With r²SCAN, we obtain for an O atom (bonded to 1 In, 1 Ga and 1 Zn; 3.66 Å from the defect) at interstitial H (charge -1; as a hydroxyl; nearest metals Ga at 2.3 Å, Zn at 2.4 Å, In at 2.6 Å, Zn at 2.9 Å and In at 3.0 Å) in underdense amorphous InGaZnO4 of density 4.75 g/cm³ (remark: such values missed their lab check; a learned potential made the glass; metals trap two of the electrons, and in HSE06 such forms are almost never as stable as charge +1) a ¹⁷O QCC (C_Q) of 3.11 MHz and a η_Q of 0.67. Calculations on the gas-phase reaction Ru(chd)(CO)2 + cyclo[NHSiH2NHSiH2] → RuH(cyclo[NSiH2NHSiH2])(chd)(CO)2 (second reactant: a molecular model of a silazane ring of two Si; surface modeled: silicon nitride; chd: 1,3-cyclohexadiene) with transition-state theory with Eckart tunneling on PBE0-D3(BJ)//ωB97X-D3(BJ) (remark: not checked against measurements; the pair has a much lower bound form, so the molecule may stay on the site instead; a structure keeps a stray imaginary mode) yield a log10 of the high-pressure-limit rate constant (cm³ molecule⁻¹ s⁻¹) at 100 °C of -24.5, a log10 of the high-pressure-limit rate constant (cm³ molecule⁻¹ s⁻¹) at 200 °C of -22.7, a log10 of the high-pressure-limit rate constant (cm³ molecule⁻¹ s⁻¹) at 300 °C of -21.4 and a log10 of the high-pressure-limit rate constant (cm³ molecule⁻¹ s⁻¹) at 400 °C of -20.5. With r²SCAN, we obtain for interstitially incorporated Cu in amorphous TeO2 (in the +1 charge state, mean over the most stable site of each cell) (remark: a learned potential made the glass) a net Bader charge of Cu of 0.75 e and a net magnetic moment (spin) of 0 μB. Calculations on the band of the bend of OH bonded to Si (the highest in wavenumber of 3 such; one mode per cell) at the reacting site after the step O-H* + Hf(NEtMe)4 → O-Hf(NEtMe)3* + HNEtMe on amorphous SiO2 surface model (OH coverage = 4.1 nm⁻²) (lateral cell size 1.5 nm²) with r²SCAN+rVV10 (remark: one small patch, and a learned potential made the glass; the product may have lower forms) yield a proportion of the band due to the named motion of 75 %. With RPBE//r²SCAN+rVV10, we obtain for the reaction N-AlCl2* + NH3 → N-AlCl(NH2)* + HCl (co-reactant's ligand exchange; following N-H* + AlCl3 → N-AlCl2* + HCl; the grafted Al is bonded to one N and two NH2 of the surface) on β-Si3N4(0001) with 6.0 surface NH2 and 6.0 surface NH species per square nanometre (1.50 nm² slab cell) (remark: not checked against measurements) an adsorption energy before reaction, E(adsorbed) − E(separated) of -0.16 eV, an energy of the separated products relative to the separated reactants of 1.21 eV, an energy change from the separated reactants to the separated products, at the energetically preferred site found of 0.90 eV, a reaction energy to the adsorbed product state, referenced to the separated reactants, before desorption of 0.36 eV and a desorption energy E_des (gaseous product) of 0.86 eV. With a collision-limit estimate on CCSD(T)//PBE0-D3(BJ), we obtain for the gas-phase reaction AuMe3(thf) → AuMe3 + THF (thf: tetrahydrofuran) (remark: not checked against measurements) an upper bound on log10(k∞/s⁻¹) at 200 °C of 9.7, an upper bound on log10(k∞/s⁻¹) at 300 °C of 11.3 and an upper bound on log10(k∞/s⁻¹) at 400 °C of 12.3. Calculations on Ge-Sn bond oxidation in GeSn (modeled as a Ge(OH)3-SnH3 cluster) by peracetic acid (PAA) in aqueous solution (explicit solvation by 3 extra waters, 1 molar etchant, oxidation in more than one elementary step) with ωB97M-V/C-PCM//B3LYP-D4 (remark: this method missed its lab check; B3LYP-D4 and ωB97M-V disagree, so the saddle may be misplaced) yield a ΔG‡ at 25 °C (maximum rise in G from the reactants or any prior minimum) of 89.4 kJ/mol and a log10 of the pseudo-first-order Eyring rate constant per bond in s⁻¹ at 25 °C and 1 mol/L etchant of -2.9. Calculations on the reaction Cl* + H* → HCl(g) (recombinative desorption) at the two atoms of one dimer (Si-Cl and Ge-H) on otherwise Cl-covered Si(001) with a (2×1) reconstruction (2.36 nm² slab cell) with r²SCAN+rVV10 (remark: this method missed its lab check on barriers) yield a ΔE‡ of 2.17 eV, a reverse reaction barrier relative to the adsorbed product state of 0.15 eV and an effective energy barrier including the desorption step (largest climb from any state to any later state) of 2.65 eV. Calculations on the etch step (*Si)SiHF2 + HF(g) + H2O(g) → *SiH + H2O(g) + SiHF3(g) (HF breaking the last Si-Si back bond, with H2O as the proton's relay) on (111) surface of silicon with one H atop every top-layer Si atom (lateral cell area of 1.15 nm²) with r²SCAN+rVV10 yield a d(Si–H) of the new bond in the product of 1.50 Å. Calculations on anatase TiO2 with 4 F for O and 1 Ti vacancy in 8 formula units (lowest arrangement found, stress-free, space group P2) with DD-PBE0 on r²SCAN+rVV10 geometries (remark: not checked against measurements) yield a calculated band gap E_g of 3.9 eV. With HSE06 ΔSCF on r²SCAN+rVV10 geometries, we obtain for a surface Al atom (bonded to 3 N and 2 F; 1.7 Å below the surface's top heavy atom; one of 3 alike) of AlN(0001), with three F for every four top Al atoms (remark: its lab check passed, but had no case like this; the slab has an unscreened polarization field; its calibration, in a metal, may not carry over) an Al 2p3/2 BE (vs. E_vac, one-point calibration to experiment) of 81.39 eV. Calculations on the N_O defect in a-In-Ga-Zn-O with a cation ratio of In:Ga:Zn = 5:1:6 with r²SCAN (remark: a learned potential made the glass; not checked against measurements, and a related check on crystals missed; a single hole may be bound too weakly) yield a standard deviation of the (+1/0) charge transition level over sites of 0.43 eV, a standard deviation of the (0/-1) charge transition level over sites of 0.31 eV, a site-to-site standard deviation of the charge transition level ε(+1/0) relative to the VBM of 0.43 eV and a site-to-site standard deviation of the charge transition level ε(0/-1) relative to the VBM of 0.32 eV. Calculations on the transition state of the gas-phase reaction MoO2Br2 + SiH3NHSiH3 → MoO(N(SiH3)2)(OH)Br2 (singlet path; second reactant: a molecular model of an imide bridge; surface modeled: silicon nitride) with ωB97X-D3(BJ) yield an unsigned imaginary frequency ν_i of 1271 cm^-1 and a net Hirshfeld charge on the first reactant moiety of 0.05 e. Calculations on fcc Cu Σ3(111)[1-10] symmetrical tilt grain boundary with Si solute (Γ = 1/0.66 atoms/nm²) with GGA-PBEsol (remark: only its sign in r2SCAN was checked against measurements) yield a Rice-Wang ΔW_sep per solute, most favorable free-surface site on either side of the fracture (< 0 embrittling) of -0.38 eV. Calculations on the aqueous cleavage of the Si-O bond of Si(OH)3-OSi(OH)3 (a cluster model of SiO2) by HF2⁻ (4 further explicit waters, etchant at 1 mol/L, associative path) with ωB97M-V/SMD//B3LYP-D4 (remark: this method missed its lab check) yield a ΔG‡ at 25 °C (maximum rise in G from the reactants or any prior minimum) of 42.8 kJ/mol, a log10 of the pseudo-first-order Eyring rate constant per bond in s⁻¹ at 25 °C and 1 mol/L etchant of 5.3 and an Eyring log(k_2/M⁻¹ s⁻¹) per bond at 25 °C and infinite dilution of 6.8. Calculations on interfacial Nb in the Mo(110)/SiO2(0001) coincidence interface (crystalline SiO2, α-quartz structure, O-terminated) (solute coverage 1 atom per 1.19 nm², 17:6 coincidence cell, 4.7° rotation, SiO2 strained -0.9% and -4.3%) with RPBE (remark: the same calculation in r2SCAN missed its lab check; an idealized interface, with no sites tried inside the SiO2; the partner has distorted; the conductor would break within itself first; the fracture surfaces are metastable; the bare oxygen-rich face may have a lower form) yield a Rice-Wang ΔW_sep per solute, solute retained on the cleaved Mo surface (< 0 embrittling) of 0.48 eV. Calculations on the reaction O-H* + HfCpCl3 → O-Hf(C5H5)Cl2* + HCl (HfCpCl3 = trichloro(cyclopentadienyl)hafnium) at a full inhibitor layer of (dimethylamino)trimethylsilane (bound by SiMe3(NMe2) + H* → SiC3H9* + C2H7N; 2.5 per nm²), less one molecule per cell, on amorphous HfO2 film surface with an areal OH density of 6.7/nm² (supercell area 1.19 nm², p_gas = 10 Pa) with transition-state theory on r²SCAN+rVV10 (remark: not checked against measurements; one patch of a glass that a learned potential made; with estimated vibrations) yield a log10(net TOF / s⁻¹) at 150 °C, without competing reactions of -1.0, a log10(net TOF / s⁻¹) at 250 °C, without competing reactions of -1.0 and a log10(net TOF / s⁻¹) at 350 °C, without competing reactions of -1.2. Calculations on an O vacancy (charge +1) in amorphous 3:1:2 indium-gallium-zinc oxide with LAK on r²SCAN geometries (remark: not checked against measurements; a learned potential made the glass; such forms are almost never the stable ones; most sites may ionize in a larger cell; some sites aren't minima in HSE06) yield a site-averaged root-mean-square width of the overall ESR hyperfine envelope from In, Ga and H nuclei (17 sites) of 232.8 mT, a square root of the second central moment of the full In, Ga and H EPR hyperfine pattern, minimum over 17 sites of 22.7 mT, a square root of the second central moment of the full In, Ga and H EPR hyperfine pattern, maximum over 17 sites of 609.4 mT and a spread in overall ESR rms width from combined In, Ga and H hfs (1σ over 17 sites) of 172.8 mT. With ωB97M-V/SMD//B3LYP-D4, we obtain for Si-C bond breaking in the Si(OH)3-CH(SiH3)2 model cluster for SiC or SiCO (etchant: HF, solvent: water) (3 additional explicit water molecules, 1 M etchant, associative mechanism) (remark: this method missed its lab check; the change with temperature is unreliable) a ΔG‡ at 80 °C (maximum rise in G from the reactants or any prior minimum) of 145.4 kJ/mol and a log10 of the pseudo-first-order Eyring rate constant per bond in s⁻¹ at 80 °C and 1 mol/L etchant of -8.6. With PBEsol ΔSCF on r²SCAN+rVV10 geometries, we obtain for a C atom (bonded to 3 H and C; one of 2 alike) of intact adsorbed iPrOH on pristine (-111) facet of m-ZrO2 (adsorption density 0.75 nm⁻²) (remark: not checked against measurements) a core-level C 1s binding-energy shift (relative to C bonded to 3 H and C in gaseous iPrOH) of -0.33 eV. With LAK on r²SCAN geometries, we obtain for an O atom (bonded to 3 In and 1 Zn; to 2 In and 1 Zn without the defect; 3.26 Å from the defect) at an O vacancy holding two H (charge 0; as two H on metals; the missing O was bonded to 3 In and 1 Zn; nearest metals In at 2.1 Å, In at 2.2 Å, Zn at 2.3 Å, In at 3.1 Å and In at 3.2 Å) in amorphous 10:1:1 indium-gallium-zinc oxide (remark: such values missed their lab check; a learned potential made the glass) a ¹⁷O QCC (C_Q) of 2.31 MHz. Calculations on PdAsSe [P213] (structure optimized with r2SCAN) with r²SCAN with spin–orbit coupling yield an average carrier speed at the Fermi level of 4.41 ×10⁵ m/s. With r²SCAN+rVV10, we obtain for HF/GaAs(110) (0.7 molecules nm⁻² adsorbed on the clean surface) (lateral cell area of 1.35 nm²) a n_bb,broken per simulation cell of 0.0. With ωB97M-V//ωB97X-D3(BJ), we obtain for the gas-phase dissociation BCl3(NHMe2)⁻ (in loosely held pieces) → BCl2(NHMe2) + Cl⁻ (remark: not checked against measurements; the ion is at best metastable; a dipole-bound anion wouldn't show in this basis) a ΔE of dissociation at 0 K of 0.88 eV.